Crystal; Space group; Case; Functional; Theoretical band gap [eV]
PtRhNiAl3; P4mm; -1.2% uniaxial strain along [110]; DFT (PBEsol); 0.00